Simulation summary

With transition-state theory on optB88-vdW//r²SCAN+rVV10, we obtain for MoF6 adsorbed on a full inhibitor layer of (dimethylamino)trimethylsilane (bound by SiMe3(NMe2) + H* → SiC3H9* + C2H7N; 2.8 per nm²), less one molecule per cell, on amorphous SiO2 with 4.1 OH per nm² (1.45 nm² cell, gas at 10 Pa) (remark: not checked against measurements; one patch of a glass that a learned potential made; the slab has a lower form; with estimated vibrations) a log10 of the equilibrium fractional coverage by the intact molecule, ignoring reactions (400 °C) of -8.4.